Computed values

Within Boltzmann equation in r²SCAN+rVV10, Ge4SiTe5 in R3m (temperature: 300) is found to have a BTE-calculated mean phonon thermal conductivity κph at 300 K using the r²SCAN functional of 2.83 W/mK, a lowest principal lattice thermal conductivity at 300 K from the phonon Boltzmann equation with r2SCAN force constants of 1.54 W/mK, a r2SCAN Boltzmann-transport lattice thermal conductivity anisotropy (highest/lowest direction) at 300 K of 2.25, a ⟨Γ/ω⟩ (phonon BTE, r2SCAN, 300 K) of 1.71 % and a Wigner coherence term as a fraction of the total lattice thermal conductivity at 300 K (r2SCAN, Boltzmann transport) of 8.85 %.